First-principles data

Compound & Space group & System & Theory & Remark & Electron effective mass [m_e] & experiment \\
\hline
tetragonal CsKAgInCl6 & P42/mmc, no. 131 & - & WC & - & 0.25 & - \\
rutile TiO2 & P42/mnm & +2.4% biaxial strain in the (110) plane & PBE & doubtful & 0.88 & unstrained TiO2 (anatase, I41/amd): electron mass 1 m_e (approximate) \\
MgCd2Se3 & P21 & -0.5% uniaxial strain along [010] & mBJ & - & 0.22 & - \\
SnCSi2O8 & P3m1 & - & PBEsol & - & 0.80 & - \\
Sn2SbNbO6 & Amm2 & - & rev-vdW-DF2 & - & 0.41 & - \\
Al3As2Sb & Cm & - & PBEsol+D3(BJ) & - & 0.09 & - \\
tetragonal ZrO2 & - & - & BLYP & - & 0.84 & - \\
monoclinic HfSiC2 & Cm, no. 8 & - & LDA & - & 0.65 & - \\
PbCaZr2O6 & P4/mmm & - & LAK & doubtful & 0.72 & - \\
orthorhombic AgAuS & Fddd, no. 70 & - & PBE+D3(BJ) & doubtful: the gap is so narrow that the bands may be inverted & 0.18 & - \\
monoclinic ZrTi3O8 & Cm, no. 8 & +0.8% biaxial strain in the (100) plane & LDA & - & 2.06 & - \\
monoclinic Ge3Si3N8 & C2, no. 5 & +1% uniaxial strain along [100] & GLLB-SC & - & 0.33 & - \\
In3GaS4 & - & sheet, -1% biaxial strain in its plane & r2SCAN & - & 0.32 & - \\
AlBP2 & Pmm2 & - & LDA & - & 0.45 & - \\
ZB InP & - & +2% uniaxial strain along [111] & WC & - & 0.04 & unstrained InP (F-43m): electron mass 0.08 m_e (300 K) \\
AgTaO3 & Pm-3m & - & PBE & - & 0.33 & - \\
TaVSe5 & Pm & -1% biaxial strain in the (001) plane & GLLB-SC & - & 1.60 & - \\
trigonal Cd2Bi2Se5 & P-3m1, no. 164 & - & r2SCAN+rVV10 & - & 0.13 & - \\
hexagonal Al2SeS & P-6m2, no. 187 & - & rev-vdW-DF2 & - & 0.74 & - \\
monoclinic AuBiCl4 & C2/m, no. 12 & - & PBE+rVV10L & - & 0.71 & - \\
WMo2S4Se2 & P3m1 & +2.25% uniaxial strain along [1-100] & GFN1-xTB (tight binding) & doubtful: it relaxed to a cell whose proportions differ from the given one's by over 8% & 0.82 & - \\
hexagonal InGaO3 & - & -1.5% uniaxial strain along [0001] & LDA & - & 0.19 & - \\
cubic ZnO & F-43m, no. 216 & +1.5% biaxial strain in the (111) plane & LDA (VWN) & - & 0.12 & unstrained ZnO (wurtzite, P63mc): electron mass 0.23 m_e (band mass, high-frequency limit, cyclotron resonance) \\
rhombohedral PbAs2O2Te2 & R-3m, no. 166 & - & LDA & - & 0.07 & - \\